Simulation summary

rhombohedral ZnInGaO<sub>4</sub> (indium gallium zinc oxide) [No. 160], Zn-site Pb, ordered structure, +2 charge state
functional: r²SCAN
Pb off-site displacement Δr: 0.02 angstrom

the gas-phase ligand exchange Sn(CH3)4 + SiH2Cl2 → Sn(CH3)3Cl + SiH2ClCH3
functional: CCSD(T)//ωB97X-D3(BJ)
remark: not checked against measurements; part of the path wasn't followed, so the barrier may be higher; its basis overbinds saddles with such heavy atoms, so the barrier is probably too low
activation enthalpy at 298 K relative to the separated reactants on the singlet surface: 155.4 kJ mol⁻¹

WCl<sub>6</sub>* + Si* → WCl<sub>5</sub>* + SiCl* on Si-terminated tetragonal WSi<sub>2</sub>(112) with a Si precoverage of 14.5 per nm², surface cell area 1.24 nm²
functional: r2SCAN+rVV10//rev-vdW-DF2
remark: this method puts whole depositions too far uphill; the layer rearranges into a lower form than its reference; an adsorbed state may be short-lived; the surface itself rearranges; the search may have missed a lower arrangement of the layer
reaction energy with each species adsorbed separately: -1.56 eV

GeH<sub>2</sub>(GeH<sub>3</sub>)-H germanium model cluster with its Ge-H bond oxidized by H<sub>2</sub>O<sub>2</sub> + HF in aqueous solution, +3 explicit H2O, [preassociated etchant] = 1 M, one-step oxidation
functional: LC-ωPBE-D3(BJ)/SMD//B3LYP-D4
remark: this method missed its lab check; the change with temperature is unreliable; B3LYP-D4 and ωB97M-V disagree, so the saddle may be misplaced; ωB97M-V's barriers for Ge and SiGe are far above those from measured etch rates
log10 k (Eyring, per bond, k in s⁻¹, 80 °C, 1 M preassociated etchant): -13.8

hydroxyl-covered wurtzite-type ZnO(0001) with 5.6 bridged OH groups per nm², band of the O-H stretch of weakly hydrogen-bonded OH bonded to three Zn (one mode per cell) at the reacting site after the step O-H* + MoO2Cl2 → O-MoO2Cl* + HCl, cell area 1.1 nm²
functional: PBEsol
remark: not checked against measurements; the slab has an unscreened polarization field; the product may have lower forms
per-cell infrared absorption intensity for light polarized normal to the surface: 11 km/mol

sapphire (alumina), Hf-Mg pair (Hf<sub>Al</sub>–Mg<sub>Al</sub>), charge +1, spin 1/2, about C1 symmetry, nucleus: Mg with 6 O at 1.89 to 2.36 Å, part of the defect, 2.36 Å from the atom with the most spin
functional: r2SCAN on HSE06 geometries
remark: the isotropic part lacks core polarization
isotropic part of the ²⁵Mg hyperfine tensor: 1.72 MHz
anisotropic ²⁵Mg hyperfine coupling constant b (A∥ = a + 2b): -0.34 MHz

Ir adatom on Zr(0001)
functional: transition-state theory on r2SCAN+rVV10 with PBEsol's prefactor
remark: this method missed its lab check on barriers; the adatom is metastable, as it's lower once it enters or rearranges the surface; probably depends on the cell's size; the slab's magnetism may be an artefact; the prefactor is assumed, and may be tenfold off
atomic exchange rate per path, adatom with surface atom, at 25 °C: 3.4e-07 s⁻¹
atomic exchange rate per path, adatom with surface atom, at 100 °C: 0.0021 s⁻¹
atomic exchange rate per path, adatom with surface atom, at 250 °C: 45 s⁻¹
atomic exchange rate per path, adatom with surface atom, at 400 °C: 11000 s⁻¹

a-HfO<sub>2</sub> with 6.7 OH per nm², modified by swapping OH for Cl at 1.7 per nm², recoil ejection of Cl from the surface, Cl recoil perpendicular to and away from the surface, site 2.32 Å below the outermost atom, 2 Cl–Hf surface bonds, cell area 1.19 nm², 0 K
functional: r²SCAN
remark: a learned potential made the glass
mean length of its Cl-Hf bonds to the surface before the kick: 2.71 angstrom
QTAIM charge of the kicked Cl atom prior to the kick: -0.73 e
average net atomic charge (Bader) per Hf atom bonded to it before the recoil is applied: 2.62 e

dissociation of adsorbed MoO<sub>2</sub>Br<sub>2</sub> into adsorbed MoO<sub>2</sub>Br and Br on B-precovered Mo(110) (23.2 B atoms per nm²), surface cell area 1.12 nm²
functional: harmonic transition-state theory on optB88-vdW//rev-vdW-DF2
remark: the same calculation in rev-vdW-DF2 missed its lab check on clean surfaces' barriers; the saddle has no imaginary mode on a rigid slab; may be too fast, as any rise to the separated fragments isn't counted
log10 of the reaction probability per gas-surface collision at 300 °C: 0.0

reaction MoH2Cp2* → MoH2(cyclo[CCHCHCHCH])(Cp)* + H* on Si-terminated tetragonal MoSi2(112) precovered with 4.8 I per nm², surface cell area 1.65 nm²
functional: RPBE//rev-vdW-DF2
remark: the surface itself rearranges; the layer rearranges into a higher form than its reference, and a lower one may exist; the reactant is unbound in this method, so this means little
activation energy (E<sub>a</sub>) relative to the adsorbed reactant state: 1.23 eV

reaction SiH3CH3* → CH3* + SiH3* on Si-terminated IrSi(011) (axes b < a < c) precovered with 5.1 F per nm², surface cell area 1.57 nm²
functional: harmonic transition-state theory on optB88-vdW//rev-vdW-DF2
remark: the same calculation in rev-vdW-DF2 missed its lab check on clean surfaces' barriers; it may split as it lands; the barrier may be too high, as the path starts above the reactants' lowest state; the surface itself rearranges; the layer rearranges into a higher form than its reference, and a lower one may exist
log10 of the forward rate coefficient in s⁻¹ at 200 °C: -19.2
log10 of the forward rate coefficient in s⁻¹ at 300 °C: -13.7
log10 of the forward rate coefficient in s⁻¹ at 400 °C: -9.8

orthorhombic Ni<sub>2</sub>Si (dinickel silicide) [No. 62], vacancy-assisted Al migration, Ni sublattice, paired with V_Ni, lattice parameters b < a < c
functional: RPBE on r2SCAN geometries
remark: not checked against measurements; activation energies built on it missed their lab check
migration energy along [100]: 1.23 eV
upper bound on the 3D migration barrier: 1.40 eV
highest transition-state energy among the impurity hops, referenced to the ground-state impurity–vacancy complex: 0.98 eV

amorphous In-Ga-Zn oxide (In:Ga:Zn = 2:1:3), Zn atom (neighbours O at 1.89, 1.94, 1.97 and 2.05 Å; nearest metal Zn at 2.73 Å; 2.72 Å from the defect) at interstitial H (charge +1; as a hydroxyl; nearest metals Ga at 2.4 Å, In at 2.5 Å, Zn at 2.6 Å, Zn at 2.7 Å and In at 3.2 Å)
functional: LAK on r2SCAN geometries
remark: such values missed their lab check; a learned potential made the glass; includes a lasting rearrangement of the glass; the sign means little, as η is near 1
⁶⁷Zn C_Q: -27.8 MHz
EFG tensor asymmetry: 1

wurtzite AlN [P63mc], Mg on Al's site next to Ti on Al's site, charge -1, spin 1/2, about Cs symmetry, nucleus: Ti with 4 N at 1.90 to 2.09 Å, part of the defect and with the most spin
functional: r2SCAN on HSE06 geometries
remark: transition-metal guests' couplings missed their lab check; the orbital term is left out, and may be large; in a test radical the isotropic part was over 25% off the all-electron value
axial component of the ⁴⁷Ti hyperfine tensor, (A∥ − a<sub>iso</sub>)/2: 14.4 MHz

isolated slab with 8 metal-atom layers built from bulk ferroelectric Pca21 Hf<sub>0.5</sub>Zr<sub>0.5</sub>O<sub>2</sub> in the (011) orientation, bare slab strained biaxially to -1.5%, with c as the polar axis and Hf planes alternating with Zr planes
functional: one-shot HSE06 on r2SCAN+rVV10 orbitals and geometries
remark: not checked against measurements
energy of the bulk counterpart under the same strain above the strain-free bulk P21/c phase: 83.9 meV per cation

vacant O site near the interface of the Hf<sub>0.5</sub>Zr<sub>0.5</sub>O<sub>2</sub>/SiO<sub>2</sub> stack on the (001) face of Si, 0.1 Å into the amorphous Hf0.5Zr0.5O2 from interface 2, the first interface of SiO2 with Hf0.5Zr0.5O2, at a site bonded to 1 Si + 2 Zr
functional: HSE06
remark: one site in one model; shallow levels aren't counted; the defect moves or rebonds away from this site; includes a wider rearrangement of the stack; a lower state of another sort isn't counted; a lower structure may be missing
equilibrium charge state at E<sub>F</sub> = E<sub>VBM</sub> of Si: 2 e
stable charge q with the Fermi energy at the bottom of the Si conduction band: 0.00 e

amorphous In-Zn mixed oxide with a molar In-to-Zn ratio of 5:1, O atom (bonded to 3 In at 2.08 to 2.14 Å), quenched, defect-free, sample ID 5
functional: LAK on r2SCAN geometries
remark: such values missed their lab check; a learned potential made the glass; the sign means little, as η is near 1
¹⁷O quadrupolar coupling constant C_Q: 3.94 MHz

sinoite (disilicon dinitride oxide), N-O pair (N<sub>O</sub>–O<sub>N</sub>), charge -1, spin 1/2, about C1 symmetry, nucleus: N with 3 Si at 1.73 to 1.74 Å, 2.69 Å from the atom with the most spin
functional: HSE06
remark: this charge is never the stable one
a<sub>iso</sub>(¹⁴N): 8.63 MHz
¹⁴N dipolar HFCC A<sub>dip</sub> (A∥ = A<sub>iso</sub> + 2A_dip): 2.52 MHz
¹⁴N quadrupole coupling constant e²qQ/h: -2.02 MHz
asymmetry parameter of the electric-field-gradient (EFG) tensor: 0.05
atomic spin population (Voronoi partitioning): 0.057 electrons
net s-electron spin within the atom's projector augmented-wave sphere: 0.003 electrons

bare Ge(100) p(2x2) slab with tilted dimers, one impact of a neutral 50 eV Ar atom, θ = 0°, impact point 0.1 Å from the centre of the largest gap among the topmost atoms, trajectory 1.88 Å from Ge 1.6 Å beneath the top and 0.26 Å from Ge 3.0 Å beneath the top, T = 0 K
functional: r2SCAN molecular dynamics
remark: not checked against measurements; one trajectory, not a mean
Ar kinetic energy after reflection: 5.42 eV
E<sub>f</sub>/E<sub>i</sub> of the scattered Ar: 10.8 %
Ar reflection angle (from the surface normal): 34 °
Ar scattering angle on reflection (0 = undeflected): 146 °

Ni substituting for Rh at the Σ3 (112)[1-10] symmetric tilt grain boundary in CsCl-type RhAl, one solute atom per 0.87 nm²
functional: PBEsol
remark: not checked against measurements
ΔW<sub>sep</sub> per solute atom (Rice-Wang), solute at the most stable site of either fracture surface, negative for embrittlement: -0.25 eV

Si3Ge (P-4m2) with Pb on 12.5% of the Ge sites (1.5×10²¹ cm⁻³), ordered alloy, periodic array of neutral dopants, at the undoped r2SCAN lattice, no spin-orbit coupling
functional: TASK on r2SCAN geometries
remark: not checked against measurements
relative conduction band velocity at E<sub>F</sub> assuming one electron per dopant (doped over undoped, with the dopant-array band-folding correction): 1.02
spectral weight retained by the unfolded CB at the energy that one electron per dopant would fill it to: 96 %
lead admixture in the conduction band at the level reached if each dopant gave one electron: 6.1 %
percentage contribution of the replaced atom to the undoped conduction band, at the level it would fill to if each dopant gave one electron: 4.5 %

dissociation of adsorbed NH<sub>3</sub> into adsorbed NH<sub>2</sub> and H on O-precovered Rh(111) (11.9 O atoms per nm²), surface cell area 1.01 nm²
functional: optB88-vdW//rev-vdW-DF2
remark: not checked against measurements
reaction energy with each species adsorbed separately: 1.59 eV

hydroxylated monoclinic ZrO2(-111), with 4.5 bridging OH per nm², reaction O-Zr(OtBu)3* + H2O → O-Zr(OH)(OtBu)2* + tBuOH (co-reactant's ligand exchange; following O-H* + Zr(OtBu)4 → O-Zr(OtBu)3* + tBuOH; the grafted Zr is bonded to two O of the surface), 1.33 nm² cell
functional: r2SCAN+rVV10
remark: this method missed its lab check on barriers; a higher saddle may lie on the way; the barrier may be largely the molecule's release from another site
forward barrier from the adsorbed state: 1.05 eV
TS energy relative to isolated reactants: -0.21 eV
activation barrier for the reverse reaction, starting from the adsorbed products: 0.52 eV
overall barrier for reaction and desorption, taken as the largest uphill energy difference from any earlier to any later state: 1.12 eV

Si (silicon), S-N pair (S<sub>Si</sub>–N<sub>i</sub>), most stable geometry for each charge state
functional: DD-r2SCAN
Ω<sub>rel</sub> at q = 0: 9.8 Å³
lowest (most negative or least positive) strain derivative of the formation energy among defect orientations, (001) biaxial tension, q = 0: -118 meV/%
largest (most positive or least negative) strain derivative of the formation energy among defect orientations, (001) biaxial tension, q = 0: 8 meV/%
strain derivative of the defect formation energy for uniaxial stress along [110] (tensile strain positive), charge state 0, minimum over defect orientations: -112 meV/%
strain sensitivity of the defect formation energy under [110] uniaxial tensile stress, signed maximum over orientations (q = 0): 16 meV/%